Computed values

Task: estimate the HSE result for N on O's site in monoclinic HfO2 (space group P21/c) (site 4e at 0.43 0.17 0.66).
Answer: (3+/2+) charge transition level above the VBM 1.13 eV, (3+/2+) charge transition level below the CBM 4.59 eV, (0/-) charge transition level above the VBM 2.13 eV and (0/-) charge transition level below the CBM 3.59 eV

Task: estimate the r²SCAN with HSE06 band edges result for B on Al's site in MgTiIrAl (space group F-43m).
Answer: no. of unpaired electrons for defect charge 0 0.00, no. of unpaired electrons for defect charge -1 1 and no. of unpaired electrons for defect charge -2 0.00

Task: estimate the HSE result for Te on Zn's site in Zn4TeSe3 (space group P-43m).
Answer: (-/2-) charge transition level above the VBM 1.86 eV and (-/2-) charge transition level below the CBM 0.27 eV

Q: What does HSE give for the (0001) surface of GaGeAsS (space group P3m1) (S termination above Ga, from the bulk band edges)?
A: The valence band maximum below the vacuum level is 5.2 eV.

Task: estimate the HSE result for Mg<sub>Sc</sub> in CuScS<sub>2</sub> (space group P3m1).
Answer: (0/-) charge transition level above the VBM 0.03 eV and (0/-) charge transition level below the CBM 1.86 eV

Q: What does HSE give for a nearest-neighbor Si<sub>Al</sub>–B<sub>Al</sub> pair in wurtzite AlN?
A: The (2+/+) charge transition level above the VBM is 0.16 eV, the (2+/+) charge transition level below the CBM is 5.44 eV, the (+/0) charge transition level above the VBM is 4.96 eV, the (+/0) charge transition level below the CBM is 0.64 eV, the (0/-) charge transition level above the VBM is 5.15 eV and the (0/-) charge transition level below the CBM is 0.45 eV.

Q: What does r²SCAN give for a nearest-neighbor v<sub>O</sub>–F<sub>O</sub> pair in alpha-Al<sub>2</sub>O<sub>3</sub> (remark: F_O–v_O(-2) has rearranged away from the named sites)?
A: The (-/2-) charge transition level above the VBM is 7.12 eV.

Q: What does r²SCAN with HSE06 band edges give for H<sub>i</sub> in Mg<sub>3</sub>N<sub>2</sub> (space group Ia-3) (in the growth that favours it most)?
A: The defect formation energy of the +1 charge state for E<sub>F</sub> at the valence band edge is -0.95 eV and the defect formation energy of the -1 charge state for E<sub>F</sub> at the valence band edge is 4.11 eV.